DFT results

crystal, space group, case, theory, remark, result
CH2ClI, Pna21, -0.5% biaxial strain in the (001) plane, HSE06+D3(BJ), -, calculated E_g 4.7 eV
ordered AgGe0.5Si0.5Te2, Fmm2, -1% uniaxial strain along [001], hybrid DFT (HSE06), -, a 8.291 Å; unit cell dimension b 9.855 Å; cell length c 12.06 Å; D_calc 5.575 g/cc; average distance from each atom to its closest neighbor 2.630 Å; shortest Te–X distance (X in the first shell) 2.490 Å
Ba2CoOsO6, Fm-3m, -, BEEF-vdW, not the ground state, cell volume per atom 14 Å3/atom
Nb5C4N, R-3m, -, SG4, -, density of states N(E) averaged over approximately E_F ± 0.2 eV 0.372 states/eV per atom
AgFeSnSe4, Imma, +1% biaxial strain in the (001) plane, SevenNet-0 (machine-learned potential), -, strain energy 0.713 meV/atom; average in-plane stress (tensile positive) 0.491 GPa
ScCoZn, Imma, +2% biaxial strain in the (100) plane, DFT (r2SCAN), -, largest Co–ligand distance in the first coordination shell 2.937 Å; relative change in the (100) interplanar spacing -1.906 %
Sn6AlGa2N3, C2/m, -, HISS+SOC, -, calculated E_g 0.0 eV
molybdenum(IV) selenide (MoSe2), Pa-3, -, DFT-LDA, -, magnetic moment 0.3 Bohr magnetons per atom
V2Pt6B, Fm-3m, -, MACE-MPA-0 (machine-learned potential), -, v_L (polycrystal) 4.050 km/s; S-wave velocity of the polycrystalline material 1.563 km/s; Debye temperature derived from elastic moduli 215.3 K
ordered Ga0.8Al0.2As, I-4, +1% biaxial strain in the (001) plane, DFT-LDA, -, hole effective mass m_h* harmonically averaged over directions 0.102 m_0; strain energy 1.596 meV/atom; average in-plane stress (tensile positive) 1.148 GPa
PtPdZnGa, P4mm, -, PET-OMAD-S (machine-learned potential), -, Hill-averaged shear modulus G_H 48.02 GPa; Young's modulus (Voigt–Reuss–Hill average) 131.3 GPa; C11 237.4 GPa; C12 118.8 GPa; C13 145.9 GPa; C33 191.9 GPa
CuAgGeS3, Cm, -, SevenNet-l3i5 (machine-learned potential), -, Hill-averaged shear modulus G_H 18.49 GPa; Young's modulus (Voigt–Reuss–Hill average) 50.46 GPa; isotropic Poisson ratio (VRH) 0.364; v_L (polycrystal) 4.372 km/s; S-wave velocity of the polycrystalline material 2.019 km/s; Debye temperature derived from elastic moduli 246.4 K